DFT (PBEsol) gives a neutral Ag vacancy (2-fold site) in Ag3VF8 (space group C222) (36-atom cell, from the pure elements) an E_form of 0.38 eV.